compound & space group & case & measured & method & remark & result \\
\hline
Mg2Ge2C2SeS & Fmm2 & - & - & PBE+D3 & doubtful & hole effective mass mh* harmonically averaged over directions 0.820 m₀ \\
Au3In & - & (100) film, about 7 Å thick, with Co for the outermost Au & - & DFT (PBEsol) & - & calculated VBM–CBM gap 0.00 eV \\
monoclinic WMoS₃Se & Cm & ultrathin sheet, 2-layer & - & PBE+D3(BJ) & - & hole effective mass mh* harmonically averaged over directions 1.077 m₀ \\
rhombohedral InAlTe₃ & R3̄ & (0001) surface, 19.5-Å-thick slab & - & DFT (PBEsol) & - & electron affinity χ 5.09 eV \\
monoclinic GaVTe₄ & P2/m & Va(Te)× (next to 2 Ga and 1 V), 24-atom supercell, elemental reference states & - & r2SCAN meta-GGA & doubtful: it includes the strain energy of another functional's geometry & formation energy E_f 0.58 eV \\
chalcopyrite CdSnP2 & I-42d & - & formation enthalpy -89.8 kJ/mol & DFT-LDA & - & E_f -0.07 eV atom⁻¹ \\
trigonal Al₂NP & P3m1 & (112̄0) surface, 5.2-Å-thick slab & - & DFT (PBEsol) & - & ionization potential 5.38 eV \\
Cd2PCl & P3m1 & sheet, 1 layer & - & PBEsol+D3 & doubtful & ionization potential 4.20 eV \\
monoclinic InSe & - & ultrathin sheet, layer number N = 1 & bulk InSe (rhombohedral, R3m): smallest direct gap 1.35 eV & HSE06 hybrid DFT & - & calculated Eg (direct) 2.798 eV \\
orthorhombic Ru₅Pt & Pmmn & (010) surface, 19.3-Å-thick slab & - & r2SCAN meta-GGA & - & mean nearest-neighbour distance 2.612 angstrom; distance between the top and bottom atomic planes of the slab 17.26 angstrom; minimum distance between any two atoms 2.586 angstrom \\
monoclinic MgCd₄STe₄ & Cm & - & - & MACE-MPA-0 (machine-learned potential) & - & lowest Γ-point phonon frequency excluding acoustic modes (imaginary reported as negative) 31.34 cm⁻¹ \\
wurtzite CdS & - & (101̄0) surface, 7.3-Å-thick slab & - & PET-OMat-S (machine-learned potential) & - & surface energy σ 0.30 J m⁻² \\